Relaxed structures from a DFT study of interstitial As in BiSbTe3 (P2/m)

They can include metastable forms and reference structures, such as a clean host or a free molecule. Learned potentials proposed many of the starting structures, and made any amorphous part.

A periodic cell (AsBi10Sb10Te30, charge -3), relaxed in r2SCAN+rVV10:
51
Lattice="-7.5259 8.6777 0.0044 5.0161 4.3389 10.3884 2.5098 8.6777 -10.3928" pbc="T T T"
Sb 1.104 10.762 -8.516
Bi -2.502 13.199 -8.395
Te 0.081 12.948 -6.78
Te -0.062 8.655 -6.74
Te 3.21 10.808 -6.665
Te -3.822 15.276 -6.583
Te -1.179 6.438 -3.783
Te -1.169 10.889 -3.789
Te -5.126 13.068 -3.756
Te -1.301 15.237 -3.791
Te 2.379 8.702 -3.633
Te 2.424 13.025 -3.616
Te -1.245 19.566 -3.487
Bi -2.529 8.666 -2.094
Sb -6.233 10.822 -2.098
Bi -2.564 13.003 -2.092
Sb 1.2 6.514 -1.951
Sb 1.18 15.127 -1.975
Sb 1.207 10.86 -1.933
Bi -2.571 17.273 -1.912
Bi 5.059 13.066 -1.831
Te -3.784 10.806 -0.172
Te 0.114 4.112 -0.112
Te 0.084 17.563 -0.108
Te 3.74 6.465 0.05
Te -3.643 6.561 -0.023
Te -0.004 8.621 -0.015
Te -7.418 8.715 -0.013
Te -0.1 13.047 -0.04
Te 3.541 15.239 -0.018
Te 3.718 10.829 0.064
Sb -1.034 6.225 1.859
Sb -1.129 15.458 1.876
Sb 6.326 10.969 1.993
Bi 2.332 12.989 2.011
Bi 2.432 8.633 2.054
Sb -1.458 10.76 2.238
Bi 2.723 4.147 2.277
Bi -4.865 8.89 2.256
Te -2.158 8.116 3.615
Te 5.138 8.747 3.623
Te -2.162 13.545 3.636
Te 1.258 15.325 3.678
Te 1.273 6.375 3.793
As -3.582 10.825 3.819
Te 1.139 10.806 3.809
Te 3.739 6.438 6.644
Te 0.014 13.033 6.564
Te -0.075 8.668 6.718
Bi 2.546 8.664 8.392
Sb -1.172 10.843 8.394

A periodic cell (AsBi10Sb10Te30, charge -1), relaxed in r2SCAN+rVV10:
51
Lattice="-7.5259 8.6777 0.0044 5.0161 4.3389 10.3884 2.5098 8.6777 -10.3928" pbc="T T T"
Bi -2.542 13.006 -8.45
Sb 1.219 10.894 -8.311
Te -3.698 15.176 -6.755
Te 0.064 13.056 -6.664
Te 0.001 8.666 -6.601
Te 2.235 7.558 -4.132
Te -1.352 6.436 -3.668
As 2.884 10.016 -3.718
Te -1.165 10.893 -3.721
Te -1.271 15.297 -3.715
Te -5.177 12.922 -3.559
Te 2.353 13.188 -3.595
Bi -2.6 17.621 -2.089
Bi -2.464 8.704 -2.007
Bi -2.49 13.097 -1.997
Bi 5.01 13.075 -2.009
Sb -6.328 10.757 -1.928
Sb 1.222 11.019 -1.887
Sb 1.13 15.319 -1.903
Sb 1.1 6.333 -1.847
Te 3.721 6.615 -0.055
Te -3.696 6.518 0.016
Te 0.03 8.703 0.007
Te -3.766 10.895 -0.012
Te 3.707 15.135 0.023
Te -0.108 4.221 0.112
Te 3.73 10.934 0.106
Te 7.452 12.997 0.076
Te -0.096 13.167 0.128
Te -0.048 17.441 0.064
Bi -4.99 8.724 1.928
Bi 2.516 4.43 1.954
Sb -1.23 6.542 2.041
Sb -1.242 10.872 2.015
Sb -1.288 15.214 2.04
Bi 2.511 8.751 2.095
Sb 6.26 10.89 2.069
Bi 2.465 13.106 2.111
Te 1.272 2.213 3.66
Te -2.45 8.683 3.708
Te -2.454 13.016 3.701
Te 1.224 6.513 3.794
Te 5.071 8.729 3.781
Te 1.152 10.873 3.813
Te 1.145 15.293 3.799
Te 3.798 6.517 6.634
Te -0.156 8.729 6.75
Te -3.576 10.958 6.676
Te -0.078 13.05 6.743
Bi 2.435 8.622 8.388
Sb -1.248 10.897 8.494

A periodic cell (AsBi10Sb10Te30, charge +1), relaxed in r2SCAN+rVV10:
51
Lattice="-7.5259 8.6777 0.0044 5.0161 4.3389 10.3884 2.5098 8.6777 -10.3928" pbc="T T T"
Te 2.494 8.683 -10.335
Bi -2.505 12.986 -8.391
Sb 1.277 10.843 -8.346
Te 0.086 8.661 -6.673
Te 0.091 13.068 -6.709
Te -3.758 15.111 -6.684
Te 3.726 10.825 -6.594
As 1.426 10.387 -4.358
Te 2.563 8.052 -3.952
Te -1.233 6.489 -3.714
Te -1.232 10.849 -3.715
Te -1.164 15.191 -3.673
Te -5.101 12.966 -3.595
Te 2.398 13.279 -3.552
Bi -2.522 17.345 -2.072
Bi -2.484 8.633 -1.956
Bi 5.047 13.031 -2.001
Sb 1.152 6.376 -1.88
Sb -6.301 10.779 -1.938
Bi -2.538 13.106 -1.879
Sb 1.274 11.18 -1.754
Sb 1.228 15.364 -1.829
Te -0.008 4.286 0.035
Te -3.767 6.511 0.003
Te 3.746 6.499 0.03
Te 0.055 8.731 -0.032
Te -3.751 10.847 0.032
Te 3.761 10.855 0.007
Te 3.779 15.159 0.019
Te -0.079 17.401 0.074
Te -0.054 13.216 0.169
Sb -1.207 6.55 2.012
Bi -5.008 8.672 2.013
Sb 6.283 10.816 2.033
Sb -1.245 10.869 2.029
Bi 2.523 4.349 2.059
Bi 2.489 8.751 2.116
Bi 2.489 13.058 2.077
Sb -1.248 15.224 2.097
Te -2.405 8.656 3.693
Te -2.418 12.984 3.745
Te 1.225 6.516 3.787
Te 5.088 8.784 3.773
Te 1.193 10.874 3.812
Te 1.223 15.222 3.806
Te 3.831 6.494 6.632
Te -3.755 10.835 6.631
Te -0.111 8.733 6.746
Te -0.087 13.009 6.734
Bi 2.513 8.639 8.362
Sb -1.292 10.875 8.43

A periodic cell (AsBi10Sb10Te30, atomic moments summing to 0.6 μB), relaxed in r2SCAN+rVV10 with forces of up to 0.13 eV/Å left:
51
Lattice="-7.5259 8.6777 0.0044 5.0161 4.3389 10.3884 2.5098 8.6777 -10.3928" pbc="T T T"
Te 2.488 8.688 -10.342
Bi -2.495 12.991 -8.385
Sb 1.275 10.862 -8.34
Te 0.093 8.648 -6.65
Te 0.086 13.046 -6.685
Te -3.758 15.127 -6.723
Te 3.765 10.839 -6.602
As 1.606 10.256 -4.433
Te 2.699 7.97 -3.91
Te -1.225 6.529 -3.71
Te -1.144 15.19 -3.67
Te -1.279 10.951 -3.633
Te -5.153 12.985 -3.604
Te 2.386 13.215 -3.571
Bi -2.504 8.684 -1.955
Bi 5.027 13.018 -1.99
Bi -2.482 17.332 -2.007
Sb 1.142 6.411 -1.878
Sb -6.315 10.788 -1.926
Sb 1.193 11.108 -1.889
Bi -2.579 13.09 -1.931
Sb 1.24 15.334 -1.85
Te -3.761 6.517 0.009
Te 0.013 8.724 0.014
Te -3.76 10.873 0.036
Te 3.737 10.856 0.012
Te 3.802 15.168 0.015
Te -0.022 4.293 0.065
Te 3.722 6.563 0.075
Te -0.046 13.175 0.128
Te -0.045 17.392 0.069
Sb -1.215 6.562 2.013
Bi -5.005 8.688 2.006
Sb 6.239 10.815 1.99
Sb -1.237 10.874 2.037
Bi 2.537 4.38 2.06
Bi 2.495 8.725 2.087
Bi 2.485 13.044 2.078
Sb -1.247 15.197 2.062
Te -2.415 8.675 3.707
Te 5.084 8.766 3.747
Te 1.208 6.523 3.8
Te 1.192 10.885 3.811
Te -2.425 13.002 3.752
Te 1.208 15.226 3.798
Te 3.814 6.506 6.654
Te -3.743 10.834 6.653
Te -0.1 13.025 6.748
Te -0.104 8.739 6.753
Bi 2.509 8.662 8.387
Sb -1.297 10.873 8.445

A periodic cell (AsBi10Sb10Te30, charge +3), relaxed in r2SCAN+rVV10:
51
Lattice="-7.5259 8.6777 0.0044 5.0161 4.3389 10.3884 2.5098 8.6777 -10.3928" pbc="T T T"
Sb 1.245 10.816 -8.475
Bi -2.387 13.022 -8.383
Te 0.073 8.681 -6.758
Te 3.723 10.728 -6.801
Te -3.848 15.242 -6.773
Te 0.166 12.985 -6.742
As -2.483 17.151 -5.3
Te -1.163 6.507 -3.863
Te -1.219 10.89 -3.839
Te -5.144 13.022 -3.773
Te 2.366 13.059 -3.756
Te -1.181 15.276 -3.681
Te 2.539 8.716 -3.635
Bi 4.974 12.959 -2.223
Bi -2.451 8.658 -2.15
Sb -6.301 10.806 -2.135
Bi -2.612 12.995 -2.103
Sb 1.251 6.497 -2.008
Sb 1.148 10.923 -2.023
Sb 1.387 15.274 -1.968
Bi -2.474 17.419 -1.768
Te 0.034 4.35 -0.077
Te -3.699 6.443 -0.141
Te 0.002 8.671 -0.074
Te -3.755 10.868 -0.112
Te 3.703 10.92 -0.001
Te -0.048 12.973 -0.024
Te -3.773 15.166 -0.011
Te 3.768 15.18 -0.049
Te 0.094 17.366 0.003
Bi -5.04 8.618 1.602
Sb 6.123 10.926 1.84
Sb -1.174 6.431 1.874
Sb -1.216 10.948 1.895
Bi 2.571 4.349 1.983
Bi 2.428 8.687 2.013
Sb -1.22 15.281 2.001
Bi 2.431 13.071 2.062
Te -2.572 8.589 3.517
Te 5.082 8.721 3.617
Te -2.381 13.024 3.641
Te 1.205 6.468 3.708
Te 1.16 10.851 3.739
Te 1.228 15.273 3.756
Te 3.803 6.44 6.489
Te -0.075 8.678 6.647
Te -3.665 10.772 6.619
Te -0.085 12.995 6.625
Bi 2.615 8.648 8.202
Sb -1.183 10.83 8.375
Te 4.911 4.344 10.256

A periodic cell (AsBi10Sb10Te30, charge +2, atomic moments summing to 0.6 μB), relaxed in r2SCAN+rVV10:
51
Lattice="-7.5259 8.6777 0.0044 5.0161 4.3389 10.3884 2.5098 8.6777 -10.3928" pbc="T T T"
Sb 1.204 10.816 -8.489
Bi -2.429 13.044 -8.292
Te 3.708 10.734 -6.754
Te 0.07 8.671 -6.704
Te 0.144 13.013 -6.687
Te -3.83 15.25 -6.687
As -2.469 17.377 -5.193
Te -1.157 6.507 -3.802
Te -1.219 10.887 -3.791
Te -5.133 13.032 -3.711
Te 2.368 13.012 -3.719
Te -1.191 15.303 -3.651
Te 2.51 8.722 -3.568
Bi -2.441 8.665 -2.086
Bi -2.585 13.01 -2.051
Bi 4.926 12.995 -2.098
Sb 1.223 6.469 -1.979
Sb -6.31 10.797 -2.023
Sb 1.166 10.887 -1.983
Sb 1.307 15.214 -1.927
Bi -2.485 17.416 -1.696
Te -3.7 6.447 -0.072
Te -3.751 10.872 -0.057
Te 7.441 13.037 -0.066
Te 0.027 4.314 -0.027
Te 3.756 6.481 0.039
Te 0.001 8.674 -0.008
Te -0.016 13.038 0.016
Te 3.763 15.186 -0.011
Te 0.091 17.334 0.046
Te 3.702 10.905 0.06
Bi -5.044 8.613 1.695
Bi 2.589 4.341 2.047
Sb -1.16 6.449 1.967
Sb -1.216 10.894 1.955
Sb 6.169 10.886 1.97
Sb -1.209 15.227 2.008
Bi 2.445 8.688 2.073
Bi 2.43 13.058 2.099
Te -2.501 8.632 3.551
Te 5.094 8.703 3.676
Te -2.384 13.003 3.704
Te 1.221 6.467 3.778
Te 1.158 10.847 3.783
Te 1.224 15.255 3.804
Te 3.795 6.433 6.577
Te -0.061 8.681 6.694
Te -3.691 10.791 6.679
Te -0.07 12.986 6.694
Bi 2.596 8.635 8.281
Sb -1.139 10.801 8.409

A periodic cell (AsBi10Sb10Te30, charge +3), relaxed in r2SCAN+rVV10 with forces of up to 0.12 eV/Å left:
51
Lattice="-7.5259 8.6777 0.0044 5.0161 4.3389 10.3884 2.5098 8.6777 -10.3928" pbc="T T T"
Te 2.448 8.745 -10.308
Sb 1.218 10.886 -8.31
Bi -2.503 13.071 -8.302
Te 0.062 8.689 -6.672
Te 3.705 10.866 -6.613
Te 0.101 13.075 -6.622
Te -3.82 15.212 -6.591
Te -1.157 6.498 -3.795
Te -1.183 10.803 -3.787
Te -1.229 15.17 -3.764
Te 2.484 8.7 -3.732
Te -5.129 12.969 -3.706
Te 2.407 13.05 -3.687
Sb 1.324 6.509 -2.061
Bi -2.508 12.928 -2.094
Bi -2.35 8.611 -2.01
Sb 1.288 10.806 -2.022
Bi 4.954 13.068 -1.981
Sb 1.13 15.073 -1.969
Bi -2.49 17.313 -1.988
Sb -6.446 10.964 -1.927
Te 0.004 4.343 -0.062
Te 0.066 8.613 -0.055
Te 0.013 13.025 -0.059
Te -3.805 10.81 -0.046
Te 3.768 10.841 0.008
Te -3.712 15.163 -0.019
Te 3.744 15.219 0.026
Te -3.697 6.524 0.073
Te -0.001 17.337 0.079
Sb -1.272 10.775 1.706
Bi 2.43 4.282 1.987
Bi 2.608 8.569 1.953
Bi -5.132 8.694 2.023
Sb 6.26 10.866 2.045
Bi 2.535 13.105 1.971
Sb -1.14 15.246 2.02
Sb -1.194 6.567 2.176
Te -2.457 8.733 3.646
Te 1.182 10.81 3.6
Te -2.42 12.903 3.566
Te 5.127 8.628 3.699
Te 1.274 6.487 3.791
Te 1.243 15.191 3.791
As -1.064 10.974 5.276
Te 3.768 6.523 6.631
Te -0.118 8.805 6.824
Te -3.63 10.9 6.772
Te -0.061 12.947 6.822
Bi 2.55 8.741 8.339
Sb -1.262 10.913 8.775

A periodic cell (AsBi10Sb10Te30, charge +2, atomic moments summing to 0.5 μB), relaxed in r2SCAN+rVV10:
51
Lattice="-7.5259 8.6777 0.0044 5.0161 4.3389 10.3884 2.5098 8.6777 -10.3928" pbc="T T T"
Sb 1.339 10.919 -8.356
Bi -2.465 12.931 -8.424
Te 0.1 8.595 -6.791
Te -3.827 15.166 -6.762
Te 0.088 13.004 -6.687
Te 3.737 10.866 -6.597
As 1.405 6.51 -5.163
Te -1.212 10.855 -3.763
Te -1.173 15.2 -3.788
Te 2.396 12.997 -3.698
Te -1.149 6.555 -3.631
Te 2.394 8.669 -3.589
Te -5.104 13.138 -3.563
Bi 5.01 12.966 -2.082
Bi -2.542 8.74 -1.967
Sb -6.394 10.741 -1.968
Sb 1.161 10.941 -1.962
Bi -2.409 13.078 -2.041
Sb 1.294 15.196 -2.025
Bi -2.448 17.334 -2.036
Sb 1.229 6.595 -1.665
Te -3.765 6.519 0.013
Te 3.733 10.847 -0.029
Te -3.777 10.893 0.032
Te 0.001 13.041 0.013
Te 3.785 15.168 -0.015
Te 0.03 17.31 -0.045
Te -0.006 4.326 0.063
Te -0.037 8.75 0.066
Te -3.726 15.214 0.052
Sb 6.26 10.766 1.715
Sb -1.268 6.538 2.036
Bi -4.993 8.785 1.973
Bi 2.44 13.002 2.048
Sb -1.184 15.14 1.999
Bi 2.505 4.402 2.08
Bi 2.442 8.715 2.055
Sb -1.278 10.879 2.064
Te 5.134 8.727 3.618
Te -2.449 8.686 3.721
Te -2.401 13.065 3.726
Te 1.199 6.543 3.801
Te 1.182 10.869 3.803
Te 1.215 15.204 3.786
Te 3.788 6.511 6.615
Te -3.715 10.832 6.607
Te -0.05 8.701 6.683
Te -0.095 13.043 6.715
Bi 2.519 8.651 8.409
Sb -1.246 10.817 8.368
Te 5.023 4.38 10.336

A periodic cell (AsBi10Sb10Te30, charge +1), relaxed in r2SCAN+rVV10:
51
Lattice="-7.5259 8.6777 0.0044 5.0161 4.3389 10.3884 2.5098 8.6777 -10.3928" pbc="T T T"
Te 2.494 8.612 -10.276
Sb 1.302 10.835 -8.381
Bi -2.492 12.973 -8.415
Te 0.086 8.64 -6.725
Te 3.73 10.858 -6.678
Te 0.064 13.025 -6.713
Te -4.225 14.544 -6.437
As -2.884 16.606 -5.682
Te -1.189 15.248 -3.86
Te -1.178 6.516 -3.808
Te -1.225 10.847 -3.829
Te 2.451 13.005 -3.71
Te 2.388 8.658 -3.645
Te -5.238 12.912 -3.59
Bi -2.491 8.654 -2.079
Bi -2.564 12.962 -2.105
Bi 5.077 12.974 -2.051
Sb 1.176 10.895 -2.028
Sb 1.371 15.196 -1.975
Bi -2.494 17.364 -1.987
Sb 1.187 6.516 -1.921
Sb -6.314 10.766 -1.912
Te -3.695 10.929 -0.065
Te 0.051 13.085 -0.116
Te 3.765 15.193 -0.07
Te -0.016 4.338 0.029
Te -3.75 6.515 -0.01
Te 3.754 6.502 -0.021
Te -0.031 8.682 -0.028
Te 3.721 10.827 -0.039
Te 0.006 17.327 -0.029
Sb 6.147 10.839 1.884
Bi 2.53 4.384 1.991
Sb -1.198 6.508 1.957
Bi -4.785 8.731 2.016
Bi 2.446 8.669 1.997
Sb -1.131 10.981 1.958
Bi 2.508 13.039 1.973
Sb -1.269 15.195 1.978
Te 5.001 8.577 3.649
Te -2.226 8.813 3.603
Te 1.24 10.891 3.739
Te -2.409 13.002 3.687
Te 1.205 15.139 3.711
Te 1.203 6.497 3.752
Te 3.83 6.476 6.629
Te -3.701 10.831 6.627
Te -0.031 8.753 6.676
Te -0.113 13.049 6.713
Bi 2.564 8.686 8.301
Sb -1.241 10.824 8.396

A periodic cell (AsBi10Sb10Te30, charge +1), relaxed in r2SCAN+rVV10:
51
Lattice="-7.5259 8.6777 0.0044 5.0161 4.3389 10.3884 2.5098 8.6777 -10.3928" pbc="T T T"
Sb 1.255 10.825 -8.391
Bi -2.506 13.047 -8.34
Te 0.064 8.666 -6.697
Te 0.114 13.016 -6.72
Te 3.697 10.82 -6.611
Te -3.797 15.202 -6.613
Te -1.186 6.53 -3.784
Te -1.217 10.829 -3.781
Te -1.217 15.178 -3.782
Te 2.441 8.686 -3.7
Te -5.132 13.007 -3.67
Te 2.432 13.009 -3.694
Bi -2.507 12.984 -2.06
Sb 1.258 6.516 -2.005
Bi -2.516 8.668 -2.049
Sb 1.252 10.823 -2.015
Bi 5.027 13.064 -1.994
Sb 1.185 15.101 -2.023
Bi -2.519 17.289 -1.972
Sb -6.3 10.954 -1.925
Te -0.005 0.03 0.02
Te -0.001 4.334 -0.003
Te -3.756 6.495 0.002
Te 0.003 8.639 -0.032
Te 3.762 10.844 -0.005
Te -3.771 10.859 -0.01
Te 0.002 13.056 -0.045
Te -3.766 15.161 -0.006
Te 3.768 15.204 -0.001
Te -0.004 17.316 0.034
Sb -1.229 10.744 1.733
Sb -1.231 6.389 1.926
Bi 2.494 8.618 1.978
Bi -5.011 8.682 2.04
Sb 6.273 10.875 2.004
Bi 2.514 13.078 1.957
Sb -1.173 15.28 2.017
Bi 2.41 4.323 2.075
Te -2.352 8.67 3.601
Te -2.425 12.961 3.624
Te 5.092 8.682 3.678
Te 1.184 10.843 3.672
Te 1.155 6.525 3.765
Te 1.221 15.195 3.776
As -1.264 10.87 5.171
Te 3.859 6.48 6.618
Te -3.701 10.849 6.71
Te -0.089 8.737 6.756
Te -0.155 13.025 6.774
Bi 2.596 8.681 8.3
Sb -1.277 10.934 8.633

A periodic cell (AsBi10Sb10Te30, atomic moments summing to 0.5 μB), relaxed in r2SCAN+rVV10 with forces of up to 0.12 eV/Å left:
51
Lattice="-7.5259 8.6777 0.0044 5.0161 4.3389 10.3884 2.5098 8.6777 -10.3928" pbc="T T T"
Sb 1.33 10.811 -8.492
Bi -2.479 13.018 -8.327
Te 0.213 13.069 -6.846
Te 0.142 8.655 -6.745
Te 3.709 10.805 -6.637
Te -3.769 15.159 -6.581
As -1.908 9.486 -4.629
Te -0.761 11.619 -3.882
Te -1.271 6.352 -3.742
Te 2.386 8.709 -3.682
Te -5.079 12.985 -3.68
Te 2.559 13.08 -3.671
Te -1.228 15.223 -3.715
Bi -2.635 8.523 -2.102
Sb 1.221 6.503 -1.989
Sb -6.283 10.798 -1.984
Bi 5.097 12.98 -2.006
Sb 1.261 15.167 -1.988
Bi -2.532 17.338 -1.991
Sb 1.38 10.895 -1.907
Bi -2.568 13.082 -1.908
Te 0.024 4.294 -0.057
Te 0.014 8.724 -0.128
Te -3.822 6.375 0.04
Te 3.684 6.518 0.016
Te -7.461 8.629 0.004
Te -3.741 10.785 -0.015
Te -0.009 13.023 0.048
Te 3.742 15.111 0.037
Te 3.829 10.84 0.058
Te -0.038 17.261 0.055
Sb -1.202 6.551 1.875
Bi 2.498 4.296 2.027
Sb -1.247 10.846 1.986
Sb 6.353 10.791 1.991
Bi 2.491 12.988 2.022
Sb -1.274 15.197 1.99
Bi -5.006 8.649 2.057
Bi 2.451 8.689 2.06
Te 1.198 6.473 3.732
Te -2.384 8.589 3.66
Te 5.088 8.685 3.69
Te -2.458 12.926 3.682
Te 1.183 10.817 3.787
Te 1.151 15.086 3.814
Te 3.838 6.459 6.614
Te -3.751 10.782 6.628
Te -0.092 8.643 6.685
Te -0.236 12.864 6.744
Bi 2.505 8.553 8.379
Sb -1.336 10.708 8.403

A periodic cell (AsBi10Sb10Te30, charge -1), relaxed in r2SCAN+rVV10:
51
Lattice="-7.5259 8.6777 0.0044 5.0161 4.3389 10.3884 2.5098 8.6777 -10.3928" pbc="T T T"
Sb 1.24 10.76 -8.542
Bi -2.536 13.122 -8.377
Te 0.091 12.902 -6.839
Te 0.054 8.7 -6.739
Te 3.557 10.927 -6.681
Te -3.857 15.247 -6.621
Te -1.217 6.546 -3.802
Te -1.237 10.92 -3.786
Te 2.389 8.745 -3.687
Te 2.405 13.046 -3.694
Te -5.143 13.071 -3.728
Te -1.287 19.562 -3.682
Te -1.426 15.17 -3.637
Bi -2.528 8.71 -2.073
Sb -6.317 10.86 -2.088
Sb 1.188 6.544 -2.023
Sb 1.208 10.891 -2.022
Bi -2.607 12.978 -1.979
Sb 1.188 15.167 -2.03
Bi 5.049 13.079 -1.942
Bi -2.571 17.407 -1.931
Te 0.036 4.224 -0.123
Te 0.022 13.194 -0.117
Te 3.686 15.261 -0.056
Te 0.003 17.444 -0.062
Te 3.703 6.521 0.009
Te -3.771 6.565 -0.038
Te -7.493 8.679 -0.02
Te -0.053 8.703 -0.01
Te -3.806 10.787 -0.038
Te 3.709 10.912 0.018
Sb -1.167 6.327 1.753
Sb -1.215 11.021 1.945
Sb -1.23 15.361 1.94
Bi 2.524 4.35 1.978
Bi 2.474 8.732 1.99
Sb 6.316 10.925 1.96
Bi 2.458 13.109 1.994
Bi -4.856 8.887 2.236
Te 1.229 6.461 3.623
Te -2.376 13.171 3.615
Te 5.072 8.723 3.66
Te 1.18 10.896 3.715
Te 1.179 15.273 3.737
As -2.811 9.971 3.836
Te -2.174 7.491 4.151
Te 3.751 6.497 6.595
Te -0.09 8.82 6.638
Te -0.094 13.026 6.628
Bi 2.455 8.741 8.32
Sb -1.253 10.885 8.36

A periodic cell (AsBi10Sb10Te30, charge +1), relaxed in r2SCAN+rVV10:
51
Lattice="-7.5259 8.6777 0.0044 5.0161 4.3389 10.3884 2.5098 8.6777 -10.3928" pbc="T T T"
Bi -2.508 12.949 -8.414
Sb 1.322 10.923 -8.338
Te 0.099 8.621 -6.764
Te 0.074 13.026 -6.693
Te -3.802 15.184 -6.728
Te 3.733 10.863 -6.601
As 1.399 6.514 -5.165
Te -1.163 10.835 -3.758
Te -1.179 15.216 -3.784
Te -1.162 6.532 -3.66
Te 2.388 13.01 -3.666
Te 2.353 8.711 -3.597
Te -5.098 13.115 -3.592
Bi -2.402 13.049 -2.064
Bi 5.009 12.983 -2.064
Bi -2.5 8.727 -1.979
Sb -6.373 10.745 -1.981
Sb 1.268 15.213 -1.992
Bi -2.504 17.348 -2.049
Sb 1.208 10.973 -1.916
Sb 1.223 6.602 -1.699
Te 0.003 0.051 -0.037
Te -0.003 4.321 0.047
Te -3.764 6.52 0.013
Te -0.017 8.733 0.049
Te -3.76 10.89 0.02
Te 3.758 10.863 -0.005
Te -0.001 13.046 0.021
Te -3.744 15.197 0.029
Te 3.765 15.165 -0.012
Te 0.005 17.321 -0.026
Sb 6.28 10.755 1.754
Sb -1.26 6.545 2.023
Bi -4.999 8.774 1.967
Sb -1.257 10.86 2.03
Sb -1.221 15.098 1.951
Bi 2.507 4.386 2.061
Bi 2.498 8.7 2.068
Bi 2.429 13.025 2.071
Te 5.169 8.705 3.629
Te -2.45 8.684 3.708
Te -2.401 13.042 3.696
Te 1.211 6.537 3.794
Te 1.187 10.851 3.796
Te 1.173 15.222 3.782
Te 3.795 6.518 6.615
Te -3.722 10.835 6.611
Te -0.059 8.702 6.697
Te -0.083 13.026 6.718
Bi 2.514 8.652 8.412
Sb -1.258 10.821 8.383

A periodic cell (AsBi10Sb10Te30, charge +3), relaxed in r2SCAN+rVV10 with forces of up to 0.14 eV/Å left:
51
Lattice="-7.5259 8.6777 0.0044 5.0161 4.3389 10.3884 2.5098 8.6777 -10.3928" pbc="T T T"
Sb 1.371 10.917 -8.371
Bi -2.418 12.934 -8.426
Te 0.099 8.568 -6.823
Te -3.855 15.158 -6.784
Te 0.107 12.979 -6.688
Te 3.756 10.867 -6.597
As 1.381 6.548 -5.144
Te -1.263 10.868 -3.763
Te -1.161 15.185 -3.786
Te 2.394 12.968 -3.721
Te -1.126 6.567 -3.605
Te 2.455 8.608 -3.586
Te -5.119 13.16 -3.542
Bi 5.011 12.948 -2.096
Sb 1.313 15.177 -2.052
Bi -2.589 8.748 -1.965
Sb -6.411 10.751 -1.969
Sb 1.099 10.905 -2.006
Bi -2.432 13.099 -2.014
Bi -2.365 17.314 -2.006
Sb 1.246 6.581 -1.624
Te 3.709 10.831 -0.057
Te 0.065 17.301 -0.062
Te -3.762 6.518 0.014
Te -3.793 10.89 0.036
Te 0.008 13.02 -0.029
Te 3.811 15.173 -0.017
Te -0.007 4.332 0.08
Te -0.071 8.756 0.083
Te -3.698 15.216 0.078
Sb 6.249 10.789 1.681
Sb -1.28 6.541 2.05
Bi 2.369 8.72 2.017
Bi -4.996 8.781 1.983
Bi 2.44 12.973 2.003
Bi 2.506 4.416 2.095
Sb -1.293 10.906 2.074
Sb -1.16 15.232 2.122
Te 5.07 8.76 3.62
Te -2.457 8.697 3.724
Te 1.19 6.551 3.8
Te 1.182 10.878 3.79
Te -2.405 13.097 3.756
Te 1.276 15.185 3.789
Te 3.779 6.509 6.615
Te -3.7 10.821 6.604
Te -0.035 8.699 6.672
Te -0.109 13.062 6.705
Bi 2.518 8.641 8.408
Sb -1.232 10.817 8.359
Te -2.496 13.04 10.326

A periodic cell (AsBi10Sb10Te30, charge +3), relaxed in r2SCAN+rVV10:
51
Lattice="-7.5259 8.6777 0.0044 5.0161 4.3389 10.3884 2.5098 8.6777 -10.3928" pbc="T T T"
Te 2.441 8.708 -10.337
Sb 1.189 10.812 -8.329
Bi -2.517 13.071 -8.287
Te 0.024 8.628 -6.667
Te 0.112 13.028 -6.684
Te 3.667 10.832 -6.592
Te -3.837 15.197 -6.603
Te -1.196 6.459 -3.779
Te -1.2 10.788 -3.798
Te -5.112 12.928 -3.763
Te -1.248 15.144 -3.796
Te 2.447 8.64 -3.725
Te 2.398 13.028 -3.701
Te -1.178 19.526 -3.6
Sb -6.329 10.745 -2.177
Sb 1.294 6.439 -2.085
Sb 1.256 10.785 -2.052
Bi -2.517 12.928 -2.082
Bi -2.407 8.628 -2.016
Sb 1.127 15.076 -2.019
Bi -2.529 17.24 -1.971
Bi 4.907 13.092 -1.948
Te 0.06 8.579 -0.082
Te -3.827 10.799 -0.063
Te 0 13.008 -0.074
Te 3.757 10.818 -0.008
Te -3.745 15.118 -0.026
Te 3.709 15.173 0.019
Te 0.01 4.297 0.061
Te -3.723 6.51 0.059
Te -0.016 17.309 0.063
Sb -1.244 10.743 1.621
Sb -1.077 6.339 1.916
Bi 2.562 8.596 1.981
Bi -5.188 8.716 2.017
Sb 6.227 10.842 2.016
Bi 2.492 13.028 1.986
Sb -1.144 15.241 1.982
Bi 2.488 4.253 2.065
Te -2.445 8.698 3.56
Te 1.122 10.758 3.618
Te -2.387 12.859 3.585
Te 5.108 8.608 3.684
Te 1.244 6.462 3.758
Te 1.228 15.163 3.766
As -1.433 10.626 5.131
Te 3.738 6.492 6.603
Te -0.054 12.924 6.747
Te -0.091 8.751 6.83
Bi 2.603 8.707 8.411
Sb -1.243 10.869 8.698

A periodic cell (AsBi10Sb10Te30, charge +1), relaxed in r2SCAN+rVV10:
51
Lattice="-7.5259 8.6777 0.0044 5.0161 4.3389 10.3884 2.5098 8.6777 -10.3928" pbc="T T T"
Sb 1.326 10.727 -8.639
Bi -2.528 13.018 -8.342
Te 0.21 8.686 -6.798
Te 0.15 12.979 -6.778
Te -3.807 15.199 -6.641
As 1.523 10.848 -5.222
Te -1.165 6.501 -3.804
Te -1.093 15.164 -3.785
Te -1.112 10.856 -3.716
Te -5.048 13.006 -3.702
Te 2.49 8.752 -3.642
Te 2.411 13.06 -3.628
Bi 5.058 13.006 -2.074
Bi -2.342 17.378 -2.116
Sb 1.207 6.392 -2.009
Bi -2.448 8.646 -2.022
Sb -6.227 10.813 -2.037
Bi -2.44 13.045 -2.023
Sb 1.278 15.303 -1.936
Sb 1.264 10.923 -1.76
Te 0.063 4.383 -0.07
Te -3.704 6.491 -0.032
Te 0.049 8.651 -0.001
Te -3.709 10.844 -0.021
Te 3.829 10.841 -0.022
Te 0.045 13.048 0.005
Te -3.702 15.211 -0.015
Te 3.83 15.198 -0.022
Te 0.053 17.378 -0.013
Bi 2.593 4.444 1.907
Bi -4.979 8.586 1.947
Sb 6.334 10.742 1.908
Sb -1.15 6.572 2.037
Bi 2.547 8.71 2.024
Sb -1.209 10.863 1.984
Bi 2.564 13.013 2.019
Sb -1.19 15.181 1.994
Te 1.301 2.178 3.637
Te -2.393 8.683 3.672
Te 5.174 8.673 3.652
Te -2.387 13.011 3.666
Te 1.275 6.516 3.757
Te 1.268 10.864 3.754
Te 1.255 15.171 3.757
Te 3.851 6.493 6.579
Te -3.632 10.878 6.586
Te -0.067 8.667 6.705
Te -0.014 13.031 6.663
Bi 2.555 8.641 8.299
Sb -1.186 10.87 8.38
Te -2.459 12.976 10.346
